DFT results

DFT (PBEsol) predicts that Sr2TiGeO6 in Fm-3m has a lattice parameter a of 7.688 angstrom.